Computed values

Formula & Space group & Case & Theory & Enthalpy of formation [eV atom⁻¹] \\
\hline
orthorhombic In$_{7}$P$_{5}$As$_{2}$ & Imm2 & 43% unlike-species pairs, Imm2 ordering & PBEsol & -0.20 \\